DFT results

the reaction cyclo[CH(SiI3)CHCHCHCH]* → (Cp)* + SiI3* on Si-terminated tetragonal MoSi2(112); harmonic transition-state theory on rev-vdW-DF2 (remark: this method missed its lab check on barriers; the surface itself rearranges); log10 of the backward rate constant in s⁻¹ (300 °C, per site at unit coverages) 1.4
MoO(HCl)NCl₃* → MoONCl₃* + HCl* on the Mo/N-terminated β-Mo₂N(001) surface; harmonic transition-state theory on rev-vdW-DF2 (remark: this method missed its lab check on barriers; a lower minimum than the products' lies just after the saddle; only an estimate, as no saddle converged); log10 of the backward rate constant in s⁻¹ (300 °C, per site at unit coverages) 9.2
SiF₃I* -> SiF₃* + I* on IrSi(011) with Si termination, in the b < a < c setting; harmonic transition-state theory on RPBE//rev-vdW-DF2; log10 of the backward rate constant in s⁻¹ (300 °C, per site at unit coverages) -6.9; log10 of the reaction probability per collision from the gas (300 °C) -13.0
reaction H2* → 2 H* on Ru(0001) precovered with 1.9 PhEt per nm², 1.59 nm² cell, PhEt: ethylbenzene; harmonic transition-state theory on optB88-vdW//rev-vdW-DF2 (remark: the same calculation in rev-vdW-DF2 missed its lab check on clean surfaces' barriers); log10 of the backward rate constant in s⁻¹ (300 °C, per site at unit coverages) 6.3; log10 of the reaction probability per collision from the gas (300 °C, if the layer doesn't block it) -0.1
elementary step H₂* → 2H* on Mo(110) with a H precoverage of 8.0 × 10¹⁴ atoms/cm², A = 1.12 nm²; harmonic transition-state theory on optB88-vdW//rev-vdW-DF2 (remark: the same calculation in rev-vdW-DF2 missed its lab check on clean surfaces' barriers); log10 of the backward rate constant in s⁻¹ (300 °C, per site at unit coverages) 5.2; log10 of the reaction probability per collision from the gas (300 °C, if the layer doesn't block it) -0.2
step in which adsorbed CH₃CH₂OH and adsorbed Cl react to give adsorbed CH₃CH₂O and adsorbed HCl on Cu(111); harmonic transition-state theory on optB88-vdW//rev-vdW-DF2 (remark: the same calculation in rev-vdW-DF2 missed its lab check on barriers); log10 of the backward rate constant in s⁻¹ (300 °C, per site at unit coverages) 11.4
surface step NbI₅* + SiCl₃* → NbI₄* + SiCl₃I* on the silicon-terminated (101̄2) face of NbSi₂; harmonic transition-state theory on r2SCAN+rVV10//rev-vdW-DF2 (remark: the same calculation in rev-vdW-DF2 missed its lab check on barriers; the surface itself rearranges; further bonds break past the saddle); log10 of the backward rate constant in s⁻¹ (300 °C, per site at unit coverages) 4.5
reaction Ni(CH2CHCH2)(Cp)* + O* → Ni(cyclo[CCHCHCHCH])(CH2CHCH2)* + OH* on Ni(111); harmonic transition-state theory on r2SCAN+rVV10//rev-vdW-DF2 (remark: the same calculation in rev-vdW-DF2 missed its lab check on barriers); log10 of the backward rate constant in s⁻¹ (300 °C, per site at unit coverages) -8.9
decomposition of adsorbed CH₂CCHCCH to adsorbed CH₂CCHC and adsorbed CH on Al-terminated θ-CuAl₂(001); harmonic transition-state theory on r2SCAN+rVV10//rev-vdW-DF2 (remark: the same calculation in rev-vdW-DF2 missed its lab check on barriers; the surface itself rearranges); log10 of the backward rate constant in s⁻¹ (300 °C, per site at unit coverages) 0.5
reaction Co(tmeda)Cl2* → Co(CH3N(CH2)CH2CH2N(CH3)CH3)Cl2* + H* on Al/Co-terminated CoAl(110), tmeda: tetramethylethylenediamine; harmonic transition-state theory on RPBE//rev-vdW-DF2; log10 of the backward rate constant in s⁻¹ (300 °C, per site at unit coverages) -1.7; log10 of the reaction probability per collision from the gas (300 °C) -17.0
CO₂* → CO* + O* step on an Rh(111) surface pre-dosed with 6.0 CO per nm², A = 1.01 nm²; harmonic transition-state theory on RPBE//rev-vdW-DF2; log10 of the backward rate constant in s⁻¹ (300 °C, per site at unit coverages) 2.7; log10 of the reaction probability per collision from the gas (300 °C, if the layer doesn't block it) -15.5
SiI₃OCH₃* → SiI₂OCH₃* + I* on the Si-terminated TaSi₂(101̄2) surface; harmonic transition-state theory on r2SCAN+rVV10//rev-vdW-DF2 (remark: the same calculation in rev-vdW-DF2 missed its lab check on barriers; the surface itself rearranges); log10 of the backward rate constant in s⁻¹ (300 °C, per site at unit coverages) -5.4
Si₃H₈* -> SiH₃SiH₂SiH₂* + H* on PtSi(011) with Si termination, in the b < a < c setting; harmonic transition-state theory on RPBE//rev-vdW-DF2; log10 of the backward rate constant in s⁻¹ (300 °C, per site at unit coverages) -2.6; log10 of the reaction probability per collision from the gas (300 °C) -11.0
dissociation of adsorbed IrCl₃ into adsorbed IrCl₂ and Cl on Ir(111); harmonic transition-state theory on rev-vdW-DF2 (remark: this method missed its lab check on barriers; a bond is so stretched that an adsorbate may be little more than its pieces; it probably has a faster way to split); log10 of the backward rate constant in s⁻¹ (300 °C, per site at unit coverages) 6.6
scission of AlH₂I* into AlHI* and H* on γ-TiAl(110) terminated by Al; harmonic transition-state theory on rev-vdW-DF2 (remark: this method missed its lab check on barriers); log10 of the backward rate constant in s⁻¹ (300 °C, per site at unit coverages) 9.1; log10 of the reaction probability per collision from the gas (300 °C) 0.0
loss of a C atom from CH₂C* to the Ni/Si-terminated NiSi(111) surface, leaving CH₂* + C*; harmonic transition-state theory on rev-vdW-DF2 (remark: this method missed its lab check on barriers; the surface itself rearranges; the saddle has no imaginary mode on a rigid slab); log10 of the backward rate constant in s⁻¹ (300 °C, per site at unit coverages) -3.0